MnAlSi in Pnma by r²SCAN => lattice parameter a 6.014 angstrom, lattice parameter b 3.022 angstrom, unit-cell edge length c 7.819 angstrom